Simulation summary

[r2SCAN+rVV10] a shorted capacitor of wurtzite Al0.67Sc0.33N (0001) between Ti-ended TiN(111) electrodes, 8 cation planes thick, ordered alloy with zigzag chains of the rarer cation, rock-salt TiN strained to fit the film, abrupt single-domain model, with Ta in place of the metal of the electrode's first plane at its top interface (remark: not checked against measurements; the electrode is strained by up to 5.6%; an electrode reconstructed): ferroelectric modulation of the two-interface mean electron barrier (P↑ minus P↓) = -0.11 eV, ΔE (Pup state minus P_down state) = -0.83 J m⁻², first-order estimate of the voltage applied to the top electrode for equal stability of both polarities = 0.36 V
[r2SCAN ΔSCF on r2SCAN+rVV10 geometries] hydroxylated monoclinic HfO2(-111), with 2.3 terminal OH and 2.3 bridging OH per nm², S atom (bonded to 3 F, and to O of the surface) of intact adsorbed SF4, coverage 0.76 per nm² (remark: not checked against measurements; partly dissociated, with a bond stretched by over 18%; at best metastable, as a reacted form is lower): initial-state component of the S 2p3/2 binding energy shift with respect to S coordinated by 4 F atoms in gaseous SF4 = -0.10 eV
[HSE06 + one-dimensional multiphonon theory] rutile SnO2 (space group P4_2/mnm, #136), Os at the Sn position, spin-polarized, total moment 0 μB at charge state +2 and 1 μB at charge state +1, not the lowest-energy structure but a metastable one at charge state +1 (remark: a lower electronic state was found; other routes probably dominate; depends on where the coupling is taken; such values missed their lab check badly, and real capture can be far faster): direct NMP electron capture cross section, 300 K, charge state +2 = 3.2e-20 cm², direct NMP electron capture cross section, 150 K, charge state +2 = 2.4e-20 cm², direct NMP electron capture cross section, 450 K, charge state +2 = 5.7e-20 cm², nonradiative electron capture coefficient at room temperature, direct multiphonon emission, for a center initially in charge state +2 = 7.7e-13 cm³/s, activation energy of the electron capture cross-section near 300 K, charge state +2 = 0.03 eV
[PBEsol at r2SCAN's lattice] alpha-quartz SiO2, Sn at the Si position complexed with F at the O position, charge 0, C1 symmetry, local vibrational mode: the only one, mainly a stretch of Si-F, in a phonon gap (remark: its lab check passed, but had no case like this): mode frequency (harmonic) = 919 cm^-1